Computed values

Calculations on W₃CrB₂ (No. 42) with r2SCAN meta-GGA yield an imaginary part of the dielectric constant due to interband transitions at 0.5 eV of 66, an imaginary part of the dielectric constant due to interband transitions at 0.75 eV of 49, an imaginary part of the dielectric constant due to interband transitions at 1 eV of 38, an imaginary part of the dielectric constant due to interband transitions at 1.25 eV of 36, an imaginary part of the dielectric constant due to interband transitions at 1.5 eV of 31 and an imaginary part of the dielectric constant due to interband transitions at 2 eV of 25.

Calculations on La₅RhTe₄ (No. 139) with r2SCAN+rVV10 yield an imaginary part of the dielectric constant due to interband transitions at 3 eV of 7.0 and an imaginary part of the dielectric constant due to interband transitions at 5 eV of 11.

With r2SCAN meta-GGA, we obtain for Nb8Ge (Fmmm) an imaginary part of the dielectric constant due to interband transitions at 0.5 eV of 159, an imaginary part of the dielectric constant due to interband transitions at 0.75 eV of 102, an imaginary part of the dielectric constant due to interband transitions at 1 eV of 77, an imaginary part of the dielectric constant due to interband transitions at 1.25 eV of 52, an imaginary part of the dielectric constant due to interband transitions at 1.5 eV of 39 and an imaginary part of the dielectric constant due to interband transitions at 2 eV of 24.

With r2SCAN meta-GGA, we obtain for Pd₃In₂As (No. 63) an imaginary part of the dielectric constant due to interband transitions at 3 eV of 9.3 and an imaginary part of the dielectric constant due to interband transitions at 5 eV of 7.0.